monoclinic Ta7PbW8 (space group #12), far configuration by HSE06 => density of states within about 0.4 eV of the Fermi energy 0.530 states/eV per atom
Pt2Al3 (space group P-3m1), Ti substituting for Pt, 1 in 18 by HSE06 => density of states within about 0.4 eV of the Fermi energy 0.228 states/eV per atom
Z phase (NbCrN) by r2SCAN => density of states within about 0.4 eV of the Fermi energy 0.368 states/eV per atom
cubic BaMoO3, Ce_Ba center, 25% Ce doping by PBEsol+U (remark: doubtful: the run may have ended in a false, metastable or unconverged electronic or spin state) => density of states within about 0.4 eV of the Fermi energy 0.665 states/eV per atom, spin polarization around the Fermi energy 33.66 %
trigonal Sc5Sb3S (space group #162), P_S center, 1 out of 6 by HISS => density of states within about 0.4 eV of the Fermi energy 0.508 states/eV per atom
tetragonal Fe5GaP (space group #123), Ni_Fe center (12-fold site), 1 out of 20 by LDA => density of states within about 0.4 eV of the Fermi energy 0.979 states/eV per atom, spin polarization around the Fermi energy -61.66 %, cell spin magnetic moment 37.46 μB, highest spin magnetic moment among all atomic sites 2.272 μB
hexagonal Sr4Zn2AlSi5 (space group #187), Hg_Zn center, 1 out of 6 by LDA (remark: doubtful: the cells may differ in a second way, such as a distortion that only some of them made, so their differences needn't come from the stated change) => density of states within about 0.4 eV of the Fermi energy 0.392 states/eV per atom
hexagonal ordered TaW0.5Mo0.5P2 (space group #187), Nb_Ta center, 1 out of 8 by LDA => density of states within about 0.4 eV of the Fermi energy 0.427 states/eV per atom
HfZrO (space group P21/c), Ti substituting for Zr, 1 in 8 by HSEsol => density of states within about 0.4 eV of the Fermi energy 0.254 states/eV per atom
Ag9AuSn4 (space group P1), middle pair by r2SCAN => density of states within about 0.4 eV of the Fermi energy 0.296 states/eV per atom, E(pair) − E(isolated defects) -0.006 eV
rhombohedral Sc4Ag2ZnAl (space group #166), Al_Sc⁰ center (8-fold site), 32-atom supercell by HSEsol => density of states within about 0.4 eV of the Fermi energy 0.514 states/eV per atom
hexagonal GdCo4B (space group #191) by PBEsol => density of states within about 0.4 eV of the Fermi energy 1.184 states/eV per atom, spin polarization around the Fermi energy -45.65 %, highest spin magnetic moment among all atomic sites 6.867 μB
MoP (space group P63/mmc), neutral Mo-on-P antisite, under +1% of biaxial strain in the (0001) plane, 36-atom cell by PBEsol => density of states within about 0.4 eV of the Fermi energy 0.463 states/eV per atom
tetragonal BaRh2GaAs (space group #107) by r2SCAN+SOC => density of states within about 0.4 eV of the Fermi energy 0.316 states/eV per atom
Mg3La4 (space group Cmmm) by optB88-vdW => density of states within about 0.4 eV of the Fermi energy 1.493 states/eV per atom
monoclinic TaNb4Ga3 (space group #15), Vac_Nb⁰ center, 32-atom supercell by HISS => density of states within about 0.4 eV of the Fermi energy 0.425 states/eV per atom
monoclinic La6GeTe3S2 (space group #12), P_Te center (site 2 of 2), 1 out of 9 by HSE06 => density of states within about 0.4 eV of the Fermi energy 0.358 states/eV per atom
orthorhombic Pt5Al3 (space group #55), Ir_Pt center (next to 5 Al and 7 Pt), 1 out of 20 by LDA => density of states within about 0.4 eV of the Fermi energy 0.267 states/eV per atom
cubic Ti2MoCo (space group #225), vanadium replacing Ti, 1 out of 16 by r2SCAN+SOC => density of states within about 0.4 eV of the Fermi energy 0.832 states/eV per atom
monoclinic W3VS5Se3 (space group #6), W_Se⁰ center (site 3 of 3), 24-atom supercell by r2SCAN+rVV10+SOC => density of states within about 0.4 eV of the Fermi energy 0.078 states/eV per atom
NbCoB2 (space group Pnma), Rh substituting for Co, 1 in 8 by PBEsol => density of states within about 0.4 eV of the Fermi energy 0.535 states/eV per atom
tetragonal TaMo4 (space group #139) by BEEF-vdW => density of states within about 0.4 eV of the Fermi energy 0.507 states/eV per atom
rhombohedral GeCr2VS6 (space group #146) by BEEF-vdW => density of states within about 0.4 eV of the Fermi energy 0.369 states/eV per atom, spin polarization around the Fermi energy 56.10 %, highest spin magnetic moment among all atomic sites 2.782 μB
monoclinic NbSn2Se6 (space group #12) by rVV10 => density of states within about 0.4 eV of the Fermi energy 0.396 states/eV per atom